Compound  Symmetry  System  Method  Remark  E_form [eV]
Sc₄Au₂AgGa  R-3m  Ga_Ag[0] defect, supercell size: 32 atoms, reference: pure elements  DFT (PBEsol)  -  -0.58
Nb₂Te  P4/nmm  V_Nb[0] defect (13-fold site), Te-rich environment, 24 atoms per supercell  r2SCAN+D3(BJ)  -  1.40
Na3LiI4  Cmmm  neutral Li vacancy, 32-atom cell, from the pure elements  PET-OMAD-S (machine-learned potential)  -  2.72
Nb₃In  P4/mmm  V_In[0] defect, Nb-rich environment, 32 atoms per supercell  r2SCAN meta-GGA  -  2.48
Zr₃Pt₄Si₄  Immm  Bᵢ[0] defect, supercell size: 33 atoms, reference: pure elements  r2SCAN meta-GGA  -  2.30
LaBiO₃  P2₁/c  V_La[0] defect, supercell size: 40 atoms, reference: pure elements  HSE06 hybrid DFT  doubtful: it includes the strain energy of another functional's geometry  9.02
MgCd₆ZnS₈  P-42m  Mg_Cd[0] defect (site 1 of 3), supercell size: 32 atoms, reference: pure elements  WC  doubtful: it includes the strain energy of another functional's geometry  -1.57
Sc₃ZrSb₂  P-4m2  Zrᵢ[0] defect, supercell size: 24 atoms, reference: pure elements  DFT (PBEsol)  doubtful: a label or description may not fit the structure that was computed  2.85
RhAg₃Zn₄  P4/mmm  V_Zn[0] defect (next to 8 Ag and 6 Zn), supercell size: 32 atoms, reference: pure elements  DFT (PBEsol)  -  0.72
Mg₂ZnGa₉  P4/mmm  V_Mg[0] defect, supercell size: 24 atoms, reference: pure elements  SevenNet-0 (machine-learned potential)  -  0.47
CaPtN  P4₂/mmc  V_N[0] defect, supercell size: 24 atoms, reference: pure elements  MACE-MPA-0 (machine-learned potential)  -  1.26
Sr6RhPt  P-31c  neutral Pt interstitial, 32-atom cell, from the pure elements  DFT (PBEsol)  -  -1.11
Ti₂Ir₃Rh₃  P-6m2  V_Rh[0] defect, supercell size: 24 atoms, reference: pure elements  PET-OMAD-S (machine-learned potential)  -  2.33
Y₂Pt₄CuGe₃  P-4m2  V_Pt[0] defect (site 2 of 3), supercell size: 30 atoms, reference: pure elements  r2SCAN meta-GGA  -  1.15
K₂NaSbCl₆  R3  V_K[0] defect (site 1 of 2), supercell size: 30 atoms, reference: pure elements  r2SCAN meta-GGA  -  4.43
SrMoNiP₂  I-4m2  Mo_Ni[0] defect, supercell size: 25 atoms, reference: pure elements  HSE06 hybrid DFT  doubtful: it includes the strain energy of another functional's geometry  1.27
MgHgS₂  R-3m  Sᵢ[0] defect, supercell size: 28 atoms, reference: pure elements  HSE06 hybrid DFT  doubtful: it includes the strain energy of another functional's geometry  1.40
Sc₃Rh₂Ag  P4/mmm  V_Sc[0] defect (13-fold site), supercell size: 24 atoms, reference: pure elements  PET-OMAD-S (machine-learned potential)  -  2.64
InGa₂Al₃P₆  P3m1  V_P[0] defect (next to 3 Al and 1 Ga), supercell size: 48 atoms, reference: pure elements  HSE06 hybrid DFT  doubtful: it includes the strain energy of another functional's geometry  4.36
TiIrCuAl6  P4mm  neutral Al vacancy (next to 6 Al, 2 Cu and 2 Ir), 36-atom cell, from the pure elements  HSE06 hybrid DFT  doubtful: it includes the strain energy of another functional's geometry  1.23
Sr₃ZrAl₂O₉  P-3m1  V_Al[0] defect, supercell size: 45 atoms, reference: pure elements  DFT (PBEsol)  -  13.59
Cd₃Zn₃Se₅Te  Cm  V_Cd[0] defect (site 2 of 3), supercell size: 36 atoms, reference: pure elements  HSE06 hybrid DFT  doubtful: it includes the strain energy of another functional's geometry  4.01
Fe₅Co₃B₈  Pm  V_Co[0] defect (site 2 of 3), supercell size: 32 atoms, reference: pure elements  MACE-MPA-0 (machine-learned potential)  -  1.55
WPO4F  C2/c  neutral F vacancy, 28-atom cell, from the pure elements  HSE06 hybrid DFT  doubtful: it includes the strain energy of another functional's geometry  1.50